{"compound": "monoclinic HfO₂", "space_group": "P2₁/c", "system": "scandium–vacancy complex (ScHf–VO), charge 0, spin 1/2, on the O site with 3 Hf at a mean 2.08 Å, about C1 symmetry, nucleus: O with 2 Hf at 2.02 to 2.04 Å and 1 Sc at 2.12 Å, 3.65 Å from the atom with the most spin", "method": "r2SCAN on HSE06 geometries", "remark": "in a test radical the isotropic part was over 25% off the all-electron value", "¹⁷O hyperfine coupling (A_xx + A_yy + A_zz)/3 [MHz]": -10.4, "¹⁷O anisotropic hfi parameter (A∥ − a)/2 [MHz]": -2.76}